Computed values

Crystal, Space group, Functional, Average atomic basin volume of nickel from Bader analysis [Å³], Average atomic basin volume of platinum from Bader analysis [Å³], Average atomic basin volume of zinc from Bader analysis [Å³]
Ni2Pt6Zn, P42/mnm, DFT (r2SCAN), 10.1, 16.2, 9.5